Calculated properties

According to r²SCAN+U, BaFe$_{2}$F$_{7}$ [P$\bar{1}$] has a saturation magnetisation μ_0M_s of 0.086 T.